compound, symmetry, case, method, result, lab value
ZrNbN2, P4/mmm, -, GGA-PBEsol, lattice constant a 3.152 Å; lattice constant c 4.455 Å; density 7.961 g/cm³; mean distance to the nearest neighbour 2.227 Å; shortest distance from Nb to its first shell of neighbours 2.227 Å; longest distance from Nb to its first shell of neighbours 2.229 Å, -
ErFe4Co5Ge4, I4/mcm, -, GGA-PBE, lattice constant a 7.867 Å; lattice constant c 11.80 Å, -
Ca2Co2O5, Pbam, -, r²SCAN, lattice constant a 5.375 Å; lattice constant b 10.07 Å; lattice constant c 3.692 Å; density 4.619 g/cm³; mean distance to the nearest neighbour 1.974 Å, -
berlinite (AlPO4), P3121, -1.6% biaxial strain in the (11-20) plane, r²SCAN, lattice constant a 4.900 Å; lattice constant c 10.79 Å; density 2.678 g/cm³; shortest distance from Al to its first shell of neighbours 1.732 Å; longest distance from Al to its first shell of neighbours 1.742 Å, "unstrained AlPO4 (berlinite (α-quartz type), P3121): a = 4.942, c = 10.97 Å (298 K, X-ray diffraction); unstrained AlPO4 (berlinite, P3121): density = 2.57 g/cm³"